Simulation summary

Q: What does CCSD(T)//ωB97X-D3(BJ) give for the gas-phase protolysis Al(CH3)2Cl + PH3 → Al(CH3)2(PH2) + HCl (remark: the same calculation in ωB97M-V missed its lab check on activation energies; the saddle lies below the separated products)?
A: The activation enthalpy at 298 K (from separated reactants, singlet path) is 110.2 kJ/mol.

Q: What does RPBE//rev-vdW-DF2 give for CH3CH2I(ads) → C2H5(ads) + I(ads) on MeCp-covered Ru(0001) (1.9 MeCp/nm²) (cell cross-section 1.59 nm^2) (remark: further bonds break past the saddle)?
A: The activation barrier from the adsorbed reactant is 0.25 eV and the reverse activation barrier from the separately adsorbed products is 1.51 eV.

Task: estimate the HSE06 on r²SCAN geometries result for an O atom (bonded to 3 In; 3.00 Å from the defect) at interstitial H (charge +1; as a hydroxyl; nearest metals In at 2.4 Å, In at 2.4 Å, In at 2.5 Å, In at 2.7 Å and In at 3.5 Å) in amorphous In2O3 (a-In2O3) (remark: such values missed their lab check; a learned potential made the glass; the structure isn't a minimum in HSE06).
Answer: quadrupole coupling C_Q of ¹⁷O 4.23 MHz

Task: estimate the r²SCAN+rVV10//rev-vdW-DF2 result for the elementary step Ti(CH3)Cl3* → Ti(CH3)Cl2* + Cl* on the Al termination of Al3Ti(110) at 17.1 nm⁻² H precoverage (cell cross-section 1.4 nm^2) (remark: the same calculation in rev-vdW-DF2 missed its lab check on clean surfaces' barriers; the search may have missed a lower arrangement of the layer; any barrier to entering the layer is left out).
Answer: energy of the transition state relative to the gas-phase reactant -0.91 eV

Task: estimate the DFT-PBEsol result for diffusive transport of niobium in the bulk of molybdenum (remark: the same calculation in r2SCAN missed its lab check).
Answer: migration barrier of the pair of substitutional Nb and a vacancy on Mo sites 1.29 eV

Task: estimate the r²SCAN molecular dynamics result for the recoil ejection of OH from the surface of rearranged form of amorphous HfO2 with F, then modified (added HF: 3.3 per nm²) (recoil: 8.114 eV to whole OH, direction: outward normal, O-Hf bonds to surface: 3, depth of group's O below highest atom: 3.07 Å, cell: 1.19 nm², temperature: 0 K, one trajectory) (remark: a learned potential made the glass).
Answer: rise of the OH (at 77.11 fs) 3.51 Å and rise of the OH (at 98.53 fs) 4.00 Å

Task: estimate the r²SCAN+rVV10 result for a stepped Nb(110) surface with a single Co adatom at a close-packed step (remark: this method missed its lab check on metal adatoms; functionals disagree on its spin; the slab's magnetism may be an artefact).
Answer: adsorption energy at the step's foot, from the free atom (negative if bound) -4.696 eV

Task: estimate the DFT-PBEsol result for polar orthorhombic (Pca21) Hf0.5Zr0.5O2 with Ba on 3.12% of the cation sites and compensating vacancies on 1.56% of the O sites ((111) film at 0% biaxial strain, one quasi-random Zr16Hf15BaO63 cell, uniform polarization reversal with oxygen crossing the cation planes, through Pbcm) (remark: the same calculation in r2SCAN+rVV10 missed its lab check; real films switch at far lower fields).
Answer: intrinsic coercive field from the path's steepest slope (forward) 18.2 MV/cm and intrinsic coercive field from the path's steepest slope (backward) 16.8 MV/cm

Task: estimate the r²SCAN+rVV10//rev-vdW-DF2 result for Al(CH3)2 adsorbed on the CH3-precovered (6.6 nm⁻²), Al/Co-terminated CoAl(110) surface (cell cross-section 0.91 nm^2) (remark: the same calculation in rev-vdW-DF2 missed its lab check on clean surfaces; the layer rearranges into a higher form than its reference, and a lower one may exist; an adsorbed state may be short-lived; the slab's lower magnetic state isn't used).
Answer: formation energy (against Al(s), CH4(g) and H2(g)) 0.63 eV and change in adsorption energy from the clean surface (positive if weaker) 0.66 eV

Task: estimate the DFT-r2SCAN result for a Zn atom (bonded to 4 O; 3.42 Å from the defect) at interstitial H (charge +1; as a hydroxyl; nearest metals Zn at 2.4 Å, Zn at 2.5 Å, In at 2.6 Å, Zn at 2.6 Å and Zn at 3.0 Å) in amorphous In-Zn mixed oxide with a molar In-to-Zn ratio of 2:1 (remark: such values missed their lab check; a learned potential made the glass).
Answer: quadrupole coupling C_Q of ⁶⁷Zn -10.6 MHz and field-gradient asymmetry η 0.59

Task: estimate the RPBE on rescaled r²SCAN geometries result for a suspended (10-10)-oriented film, 1.8 nm in thickness, of Al3Ni2 (P-3m1) (16-layer slab, Al-terminated on both sides) (remark: not checked against measurements).
Answer: excess energy over the bulk crystal (0 K, surplus atoms referred to Al metal) 0.130 eV/atom and excess energy per nominal surface area (0 K, surplus atoms referred to Al metal) 1.35 J/m²

Task: estimate the r²SCAN+rVV10 on rev-vdW-DF2 geometries result for an ordered monolayer of C6H6O (R-OH → RO* + H*, R = phenyl, H* on a surface anion) on bare tetragonal SrTiO3(001), TiO2-ended (molecules packed at 2.2 per nm², 2 to a cell) (remark: this kind of calculation missed its lab check; such changes were mostly too negative).
Answer: change in work function on coating (the step in the vacuum level, with no band bending) 0.20 eV